DFT (r2SCAN) predicts that LaGa2Cu3O6 in C2/m (remark: doubtful: the cell and its end members may not have kept one structure) has a formation energy referenced to the R-3m phases of LaCuO2 and GaCuO2 of 96.94 meV/atom. PET-OMAD-S (machine-learned potential) gives ScAg2Sb in P4/mmm a volume per atom of 19.4 A^3/atom.